Simulation summary

Within r2SCAN+rVV10, LaCu3Te3 [R-3] is found to have an in-plane (ab) hole effective mass of 0.36 m0 and a c-axis hole effective mass of 0.79 m0.

B2CaGeO6 [R-3] was studied in DFT-r2SCAN, where its in-plane (ab) hole effective mass equals 3.7 m0 and its c-axis hole effective mass equals 12 m0.

F6INa [R-3] was studied in DFT-r2SCAN, where its in-plane (ab) hole effective mass equals 22 m0 and its c-axis hole effective mass equals 10 m0.

Within DFT-r2SCAN, Bi2CdO6Pb [R3] is found to have an in-plane (ab) hole effective mass of 3.4 m0 and a c-axis hole effective mass of 15 m0.

Bi2MnO6Sn [R3] was studied in r2SCAN+U, where its in-plane (ab) hole effective mass equals 2.9 m0 and its c-axis hole effective mass equals 2.5 m0.

Within DFT-r2SCAN, SrAs2O6 [C2/c] is found to have a mh at 9° to the (001) plane normal of 0.88 m0 and a hole effective mass at 9° from the a axis of 4.1 m0.

Within r2SCAN+rVV10, (NH4)4(CO3)(HCO3)2·H2O [Fmm2] is found to have a mh* along b of 4.4 m0 and an a-axis hole effective mass of 26 m0.

Cl5KRb2Zn [I4/mcm] was studied in r2SCAN+rVV10, where its in-plane (ab) hole effective mass equals 5.2 m0 and its c-axis hole effective mass equals 22 m0.